| formula | case | functional | remark | initial-state ΔBE(O 1s) vs. the O mean in the defect-free film [eV] | initial-state ΔBE(O 1s) vs. the same atom without the defect [eV] |
|---|---|---|---|---|---|
| amorphous In2O3 | O atom (neighbours In at 2.14 Å (which has 5 O), In at 2.15 Å (6 O), In at 2.21 Å (5 O), In at 2.38 Å (6 O); 2.42 Å from the defect) at an O vacancy (charge 0; the missing O was bonded to 4 In; nearest metals In at 2.0 Å, In at 2.2 Å, In at 2.5 Å, In at 2.5 Å and In at 3.4 Å) | r2SCAN | not checked against measurements; a learned potential made the glass; it may ionize in a larger cell; with the core hole its sign may differ | 0.04 | 0.54 |